{"compound": "Ti3N", "space_group": "P6322", "method": "PBE", "density [g/cm³]": 4.71, "energy above competing phases [meV/atom]": 17, "cohesive energy [eV/atom]": 6.25, "states at Fermi level [per eV per atom]": 0.41}